Simulation summary

## PdSi3P4 [I-42m], (110) face, terminated by Si2P2 over PdSiP2
r²SCAN results
WF: 4.57 eV

## CuCaP2O7 [P21/c], (100) face, terminated by Ca over O, from the bulk band edges
r²SCAN results
conduction band minimum below the vacuum level: 3.66 eV

## o-HfO2 [Pca21], complex formed by a Ta-for-Hf substitution and an Y-for-Hf substitution (Ta_Hf–Y_Hf)
HSE06 results
remark: some electrons of Ta_Hf–Y_Hf(-4) may be the host's own; some electrons of Ta_Hf–Y_Hf(-5) may be the host's own; Ta_Hf–Y_Hf(-5) may not be converged
(5−/4−) transition level above the valence band: 5.67 eV
(5−/4−) transition level below the conduction band: 0.41 eV

## IrCoHfSc [F-43m]
r²SCAN results
electronic density of states N(E_F) with SO coupling: 0.29 per eV per atom
cohesive energy per atom with spin-orbit coupling (SOC): 6.06 eV per atom

## BiPt2Se3 [P-3m1]
r2SCAN+rVV10 results
theoretical E_gap with SO coupling: 0.00 eV

## WScN3 [P21/m], Nb-for-W substitution (Nb_W)
r2SCAN with HSE06 band edges results
(−/3+) transition level above the valence band: 0.70 eV
(−/3+) transition level below the conduction band: 1.88 eV

## Y5CaSe6 [C2/m], (001) face, terminated by a half-occupied layer of CaY2 over 3 Se
r²SCAN results
E_surf: 0.98 J/m^2

## Ga12SrO19 magnetoplumbite, (10-10) face, terminated by Sr (out of SrGa6O2) over O, a half-occupied layer of O, Ga6O2 (out of SrGa6O2) and 2 O
r²SCAN results
occupied surface-state level above the bulk VBM: 1.83 eV
energy of the lowest unoccupied surface state below the CBM: 0.32 eV
tensile surface stress τ averaged over in-plane directions: 0.8 N/m

## Mg3MnO2(BO3)2 [C2/m], (100) surface, ending in O over Mg, O and B, from the bulk band edges
r2SCAN+U results
conduction band minimum below the vacuum level: 5.10 eV

## Sr2MgTeO6 [C2/m], Sb on Te's site
r2SCAN with HSE06 band edges results
remark: further charges may be stable
(−/0) acceptor level above the valence band: 1.15 eV
(−/0) acceptor level below the conduction band: 3.44 eV

## K2CdPb [Cmcm], (001) surface, ending in Cd over K2Pb, from the bulk band edges
HSE06 results
conduction band minimum below the vacuum level: 3.01 eV

## KErO₂ [R3̄m], cobalt-for-erbium substitution
r2SCAN with HSE06 band edges results
remark: further charges may be stable
emission bandwidth at 300 K for electron capture by a center of charge 0: 0.68 eV

## SnSb0.267Te0.733 [Fm-3m], random-alloy phase
r2SCAN+rVV10 results
average first-neighbour Sn–Te interatomic distance: 3.15 Å
average first-neighbour Sn–Sb interatomic distance: 3.06 Å

## FeB [Cmcm], (111) surface, ending in B over Fe
r²SCAN results
tensile surface stress τ averaged over in-plane directions: 4.1 N/m

## PtS [P42/m], Br-for-S substitution (Br_S), at the allowed chemical potentials that minimize its formation energy
r2SCAN with HSE06 band edges results
defect formation energy at mid-gap: 1.73 eV

## Al2AsP [P-4m2], neutral Al vacancy (V_Al), aluminum-rich environment
r²SCAN results
formation energy of the unrelaxed defect: 5.04 eV
total magnetic moment change ΔM: 3 μB

## pyrite-type MgSe2 [Pa-3], N on Se's site
HSE06 results
remark: further charges may be stable
(0/+) donor level above the valence band: 0.15 eV
(0/+) donor level below the conduction band: 2.49 eV
(−/0) acceptor level above the valence band: 0.52 eV
(−/0) acceptor level below the conduction band: 2.12 eV

## Cu2SiS3 [Cmc21], neutral Cu vacancy (V_Cu), copper-rich environment
r²SCAN results
defect formation enthalpy ΔH_f: 0.40 eV

## WO3 [P21/c], Ru interstitial (Ru_i)
DD-RSH-CAM results
no-phonon line energy for hole trapping by the defect in charge state +3: 2.41 eV
Franck–Condon shift for hole capture at charge +3: 1.22 eV
average phonon energy for hole capture in charge state +3: 70 meV
lower limit of the Huang-Rhys parameter for hole capture at q = +3: 17.4
classical barrier for nonradiative hole capture in charge state +3: 0.29 eV
emission peak energy for radiative hole capture in charge state +3: 1.20 eV

## Cs2Te3 [Cmc21], Se-for-Te substitution (Se_Te), 8b position, fractional coordinates 0.25, 0.33, 0.85, optimal growth conditions for forming the defect
r2SCAN+rVV10 with HSE06 band edges results
defect formation energy at mid-gap: 0.06 eV

## Ta3SCl7 [Cm]
r2SCAN+rVV10 results
layer exfoliation energy: 16.5 meV Å⁻²
per-atom exfoliation energy: 60 meV atom⁻¹
vacuum potential jump across the isolated layer: 0.90 eV
monolayer thickness t (top to bottom atomic plane): 3.35 Å
layer strain upon isolation from the bulk: 0.0 %

## CsNaTiO3 [Cmcm], Na vacancy
r2SCAN with HSE06 band edges results
remark: further charges may be stable
number of unpaired electrons (q = 0): 1
number of unpaired electrons (q = -1): 0.00

## Zn7CdSe8 [F-43m], (110) face, terminated by Se over Zn4Se2, from the bulk band edges
r²SCAN results
conduction band minimum below the vacuum level: 4.27 eV

## hexagonal GaN, complex formed by a Mg-for-Ga substitution and a P-for-N substitution (Mg_Ga–P_N)
HSE06 results
remark: Mg_Ga–P_N can rearrange into a lower defect
μ_spin(q = 0): 1 μB
μ_spin(q = -1): 0 μB

## BeSeO3·H2O [P212121], Cl-for-O substitution (Cl_O), Wyckoff site 4a, x = 0.23, y = 0.42, z = 0.14
HSE06 results
(−/+) transition level above the valence band: 3.62 eV
(−/+) transition level below the conduction band: 2.96 eV

## CrGeTe3 [R-3], neutral Te vacancy (V_Te), tellurium-rich environment
r2SCAN+rVV10 results
formation energy of the unrelaxed defect: 2.39 eV
total magnetic moment change ΔM: 0.0 μB

## MoAl12 [Im-3], neutral Al vacancy, Al-rich
r²SCAN results
defect formation enthalpy ΔH_f: 1.79 eV

## Al2Te5 [Cmc21]
r2SCAN+rVV10 results
layer exfoliation energy: 16.5 meV Å⁻²
per-atom exfoliation energy: 79 meV atom⁻¹
monolayer ionization potential: 5.16 eV

## CuNiSbS3 [P212121], F on S's site, site 4a at 0.21 0.13 0.91, in the growth that favours it most
r2SCAN with HSE06 band edges results
defect formation energy at mid-gap: 1.21 eV

## Sc3YO6 [P21/m], H interstitial (H_i)
r2SCAN with HSE06 band edges results
(−/+) transition level above the valence band: 3.48 eV
(−/+) transition level below the conduction band: 0.79 eV

## SnNiF6 [R-3], (10-14) face, terminated by a half-occupied layer of F over a half-occupied layer of F and NiSnF2, from the bulk band edges
r2SCAN+U results
E_vac − E_VBM: 9.96 eV

## Cu2Ba2O5 [Pna21], (110) face, terminated by O (out of BaO) over Cu, Ba, a half-occupied layer of O, Ba (out of BaO) and BaO
r²SCAN results
outward displacement of the outermost O atoms relative to the slab centre: -0.09 Å